BLYP run on rhombohedral Al4C3 [R-3m], neutral C-on-Al antisite (4-fold site), under -1.5% of biaxial strain in the (0001) plane, 28-atom cell (remark: doubtful: the moment doesn't fit the electron count, so bands are partly filled on this k-mesh) finished: total spin magnetic moment of the cell = 0.872 μB, highest spin moment of any atom = 0.139 μB